## molybdenum dibromide dioxide (MoO2Br2) (space group Cc)
rev-vdW-DF2 results
remark: has imaginary modes
shortest Br-Mo distance: 2.471 Å
shortest Br-O distance: 3.009 Å
shortest Mo-O distance: 1.738 Å
shortest O-O distance: 2.708 Å

## AlMe3 adsorbed on bare amorphous InGaZnO4, coverage 0.86 per nm², intact
HSE06-D3//r2SCAN+rVV10 results
remark: not checked against measurements; one small patch, and a learned potential made the glass; at best metastable, as a reacted form is lower in r2SCAN+rVV10
adsorption energy (against half a free Al2Me6 molecule): -1.92 eV

## nickel monoaluminide (NiAl) (space group Pm-3m), vacancy-mediated migration of tantalum, on Al's site, paired with a vacancy of Al
PBEsol on r2SCAN geometries results
remark: not checked against measurements; an upper bound; activation energies built on it missed their lab check
migration barrier (in all three dimensions): 2.10 eV
top of the highest hop in which the guest moves (above the lowest guest-vacancy pair): 2.10 eV

## near-interfacial H_i defect in an a-SiO2/a-InGaZnO4 stack, 0.3 Å into the amorphous SiO2 from interface 2, bonded to 1 O at charge +1, bonded to 1 In + 1 Zn at charge -1
HISS results
remark: one site in one model; the H stays a proton, with its electrons on the stack's own atoms; a charge may be bound only by the small cell; its depth differs with its charge; the same calculation in HSE06 missed its lab check
effective correlation energy U (charge 0): -0.40 eV

## Si2N2O (space group Cmc21), vacancy of O next to a vacancy of Si, charge -3, spin 1/2, about C1 symmetry, nucleus: N with 3 Si at 1.72 to 1.75 Å, 1.75 Å from the atom with the most spin
r2SCAN on HSE06 geometries results
remark: in a test radical the isotropic part was over 25% off the all-electron value
isotropic ¹⁴N hyperfine coupling a: 34.1 MHz
axial ¹⁴N hyperfine coupling b (A∥ = a + 2b): 3.11 MHz

## gas-phase reaction [Mg(Me-amd)2]2 → 2 Mg(Me-amd)2, Me-amd: N,N'-dimethylacetamidinato
a collision-limit estimate on r2SCAN-D4//PBE0-D3(BJ) results
remark: not checked against measurements
log10 of an upper bound on the high-pressure rate constant in s⁻¹ (200 °C): 6.4
log10 of an upper bound on the high-pressure rate constant in s⁻¹ (300 °C): 8.9
log10 of an upper bound on the high-pressure rate constant in s⁻¹ (400 °C): 10.6

## bare W(110), reaction Si(nPr)(OMe)3 → C6H15O3Si* + H* (by C-H scission; Si(nPr)(OMe)3 = trimethoxy(propyl)silane), 1.13 nm² cell, gas at 10 Pa
transition-state theory on optB88-vdW//r2SCAN+rVV10 results
remark: r2SCAN+rVV10 missed its lab check on sticking probabilities; with estimated vibrations
log10 of the reaction probability per collision (250 °C): 0.0

## gaseous MoF2
ωB97M-V//PBE0-D3(BJ) results
energy of the broken-symmetry triplet relative to the quintet: 63.2 kJ/mol